Computed values

Crystal; Space group; Case; Functional; Remark; Result
AlSb; F-43m; inclusion of four hexagonally stacked layers on (111), both faces together, repeated every 57 Å; HSE06 on r²SCAN geometries; not checked against measurements; "theoretical band-gap shrinkage 0.076 eV; valence-band offset relative to the perfect crystal (positive when the edge is higher) 0.056 eV; ΔE_c relative to the perfect crystal (positive = higher in energy) -0.020 eV; theoretical energy gap E_g of the pristine crystal (no fault) 1.767 eV"
ZnO; P63mc, #186; IDB* configuration of the (11-20) inversion domain boundary, periodic images 29 Å apart; HSE06 on r²SCAN geometries; "not checked against measurements; a shift away from the gap comes only from the repetition"; "theoretical band-gap shrinkage 0.001 eV; valence-band offset relative to the perfect crystal (positive when the edge is higher) 0.016 eV; ΔE_c relative to the perfect crystal (positive = higher in energy) 0.015 eV"
SiC; P63mc; inversion domain boundary of Holt's type on (10-10), after sliding sideways from the ideal structure, repeated every 30 Å; r2SCAN meta-GGA; "not checked against measurements; a shift away from the gap comes only from the repetition"; "theoretical band-gap shrinkage 0.655 eV; valence-band offset relative to the perfect crystal (positive when the edge is higher) 0.660 eV; ΔE_c relative to the perfect crystal (positive = higher in energy) 0.005 eV"
AlN; F-43m, #216; ISF lying in the (111) plane, periodic images 50 Å apart; HSE06 on r²SCAN geometries; -; "theoretical band-gap shrinkage 0.163 eV; valence-band offset relative to the perfect crystal (positive when the edge is higher) 0.140 eV; ΔE_c relative to the perfect crystal (positive = higher in energy) -0.023 eV; theoretical energy gap E_g of the pristine crystal (no fault) 4.544 eV"
BeO; P63mc, #186; I_1 stacking fault on (0001), 2% in-plane biaxial compression, periodic images 51 Å apart; r2SCAN meta-GGA; not checked against measurements; "theoretical band-gap shrinkage 0.026 eV; valence-band offset relative to the perfect crystal (positive when the edge is higher) 0.018 eV; ΔE_c relative to the perfect crystal (positive = higher in energy) -0.008 eV"
BN; F-43m, #216; ISF lying in the (111) plane, in-plane biaxial strain of +2% (positive = tensile), periodic array with 48 Å spacing; HSE06 on r²SCAN geometries; "not checked against measurements; a shift away from the gap comes only from the repetition"; "theoretical band-gap shrinkage -0.038 eV; valence-band offset relative to the perfect crystal (positive when the edge is higher) -0.006 eV; ΔE_c relative to the perfect crystal (positive = higher in energy) 0.033 eV"
GaAs; P63mc, #186; (11-20) PSF, fault vector 1/2[1-101], fault spacing 30 Å; HSE06 on r²SCAN geometries; "not checked against measurements; a shift away from the gap comes only from the repetition"; "theoretical band-gap shrinkage 0.030 eV; valence-band offset relative to the perfect crystal (positive when the edge is higher) 0.032 eV; ΔE_c relative to the perfect crystal (positive = higher in energy) 0.002 eV"
ZnTe; F-43m, #216; CTB on (111), rotation twin, in-plane biaxial strain of −2%, repeat distance 36 Å along the normal; r2SCAN meta-GGA; "not checked against measurements; a shift away from the gap comes only from the repetition"; "theoretical band-gap shrinkage 0.000 eV; valence-band offset relative to the perfect crystal (positive when the edge is higher) 0.005 eV; ΔE_c relative to the perfect crystal (positive = higher in energy) 0.005 eV"
CdTe; F-43m; coherent twin boundary on (111), a rotation twin, under 2% tensile biaxial strain in the plane, repeated every 34 Å; TASK on r²SCAN geometries; "not checked against measurements; a shift away from the gap comes only from the repetition"; "theoretical band-gap shrinkage -0.012 eV; valence-band offset relative to the perfect crystal (positive when the edge is higher) -0.004 eV; ΔE_c relative to the perfect crystal (positive = higher in energy) 0.008 eV"
ZnSe; F-43m, #216; shifted (110) antiphase boundary, laterally translated relative to the ideal structure, repeat distance of 30 Å; HSE06 on r²SCAN geometries; "not checked against measurements; a shift away from the gap comes only from the repetition"; "theoretical band-gap shrinkage 0.064 eV; valence-band offset relative to the perfect crystal (positive when the edge is higher) 0.104 eV; ΔE_c relative to the perfect crystal (positive = higher in energy) 0.040 eV"
CdSe; F-43m, #216; ISF lying in the (111) plane, periodic images 50 Å apart; r2SCAN meta-GGA; "not checked against measurements; a shift away from the gap comes only from the repetition"; "theoretical band-gap shrinkage -0.004 eV; valence-band offset relative to the perfect crystal (positive when the edge is higher) 0.004 eV; ΔE_c relative to the perfect crystal (positive = higher in energy) 0.008 eV"
CdS; P63mc, #186; IDB* configuration of the (10-10) inversion domain boundary, in-plane biaxial strain of +2% (positive = tensile), periodic array with 28 Å spacing; r2SCAN meta-GGA; "not checked against measurements; a shift away from the gap comes only from the repetition"; "theoretical band-gap shrinkage -0.023 eV; valence-band offset relative to the perfect crystal (positive when the edge is higher) -0.001 eV; ΔE_c relative to the perfect crystal (positive = higher in energy) 0.022 eV"
InAs; P63mc, #186; IDB* configuration of the (11-20) inversion domain boundary, periodic images 30 Å apart; r2SCAN meta-GGA; "not checked against measurements; a shift away from the gap comes only from the repetition"; "theoretical band-gap shrinkage -0.028 eV; valence-band offset relative to the perfect crystal (positive when the edge is higher) -0.008 eV; ΔE_c relative to the perfect crystal (positive = higher in energy) 0.020 eV"
Si; Fd-3m, #227; CTB on (111), normal strain of +3% across the plane (positive = tensile), σ_⊥ held at the resulting value and its work included, one per 36 Å in a periodic cell; HSE06 on r²SCAN geometries; "not checked against measurements; a shift away from the gap comes only from the repetition"; "theoretical band-gap shrinkage -0.029 eV; valence-band offset relative to the perfect crystal (positive when the edge is higher) 0.026 eV; ΔE_c relative to the perfect crystal (positive = higher in energy) 0.055 eV"
GaP; F-43m, #216; CTB on (111), rotation twin, 3% tensile strain normal to the plane, including the work done against that constant stress, repeat distance 36 Å; TASK on r²SCAN geometries; "not checked against measurements; a shift away from the gap comes only from the repetition"; "theoretical band-gap shrinkage -0.002 eV; valence-band offset relative to the perfect crystal (positive when the edge is higher) 0.009 eV; ΔE_c relative to the perfect crystal (positive = higher in energy) 0.011 eV"
InP; F-43m, #216; hexagonal stacking inclusion, four layers thick, on (111), two interfaces together, periodic repeat of 55 Å; TASK on r²SCAN geometries; "not checked against measurements; a shift away from the gap comes only from the repetition"; "theoretical band-gap shrinkage -0.005 eV; valence-band offset relative to the perfect crystal (positive when the edge is higher) 0.017 eV; ΔE_c relative to the perfect crystal (positive = higher in energy) 0.022 eV"